First-principles data

Calculations on C10H6S2 in P-1 (at 0.5 GPa) with r2SCAN+D3(BJ) yield a mean electron mass of 1.39 electron masses.